compound & space group & system & theory & remark & result \\
\hline
SnGe6 & R-3m & neutral Ge vacancy (site 3 of 6), 42-atom cell & DFT-HSE06 & - & density of states within about 0.4 eV of the Fermi level 0.126 states/eV per atom \\
YIn3Te4 & R-3m & neutral Te vacancy (next to 3 In and 3 Y), 32-atom cell & DFT-HSE06 & - & density of states within about 0.4 eV of the Fermi level 0.245 states/eV per atom \\
trigonal Ta3Nb2Mo2P7 & P3m1, no. 156 & - & BEEF-vdW & - & density of states within about 0.4 eV of the Fermi level 0.348 states/eV per atom \\
monoclinic Zr2WMoC4 & P2/m, no. 10 & neutral zirconium-on-molybdenum antisite defect (Zr_Mo), 32-atom simulation cell & DFT-r2SCAN & - & density of states within about 0.4 eV of the Fermi level 0.296 states/eV per atom \\
Hf2ZrIrAu2Al3 & Amm2 & - & r2SCAN+SOC & - & density of states within about 0.4 eV of the Fermi level 0.475 states/eV per atom \\
hexagonal TiMo7N8 & P-6m2, no. 187 & carbon atom occupying a nitrogen lattice site (C_N) (site 4 of 4), with 12.5% carbon & rMS-RPBEl & - & density of states within about 0.4 eV of the Fermi level 0.434 states/eV per atom \\
trigonal PdNiAuIn2 & P3m1, no. 156 & - & DFT-HSE06 & - & density of states within about 0.4 eV of the Fermi level 0.353 states/eV per atom \\
Sc6As5Se & C2/m & - & DFT-HSE06 & - & density of states within about 0.4 eV of the Fermi level 0.166 states/eV per atom \\
Zr2NiIr3 & R-3m & - & r2SCAN+rVV10 & - & density of states within about 0.4 eV of the Fermi level 0.928 states/eV per atom \\
Ti3Se5 & P-1 & neutral Ti vacancy (site 4 of 4), 32-atom cell & DFT-PBEsol & - & density of states within about 0.4 eV of the Fermi level 0.501 states/eV per atom \\
tetragonal MgCu2SnSe4 & P-42m, no. 111 & sulfur atom occupying a selenium lattice site (S_Se), 1 in every 16 substituted & HSEsol & doubtful: the average over energy may be far from the value at the Fermi level itself, and can even change the other way & density of states within about 0.4 eV of the Fermi level 0.037 states/eV per atom \\
tetragonal ZrTi2Mo & P4/mmm, no. 123 & tungsten atom occupying a titanium lattice site (W_Ti), 1 in every 16 substituted & AM05 & - & density of states within about 0.4 eV of the Fermi level 1.383 states/eV per atom \\
monoclinic Mg5Rh6Bi & C2/m, no. 12 & neutral magnesium-on-rhodium antisite defect (Mg_Rh) (8-fold site), 36-atom simulation cell & DFT-r2SCAN & - & density of states within about 0.4 eV of the Fermi level 0.273 states/eV per atom \\
Zr6MnSnPb & P-6 & - & DFT-PBEsol & - & density of states within about 0.4 eV of the Fermi level 1.033 states/eV per atom; shear modulus (Hill average) 40.63 GPa; Young's modulus (Hill average) 108.6 GPa; highest zone-centre vibration of the computed cell 207.4 cm⁻¹; energy of mixing from Zr6MnSn2 and Zr6MnPb2 in the P-62m structure -0.242 meV/atom; Poisson's ratio (Hill average) 0.337 \\
tetragonal Mg6RhAg & I4/mmm, no. 139 & neutral rhodium monovacancy (V_Rh), 72-atom simulation cell & DFT-PBEsol & - & density of states within about 0.4 eV of the Fermi level 0.354 states/eV per atom \\
D022 NbAl3 & I4/mmm, no. 139 & magnesium atom occupying a niobium lattice site (Mg_Nb), 1 in every 9 substituted & MS0 & - & density of states within about 0.4 eV of the Fermi level 0.193 states/eV per atom \\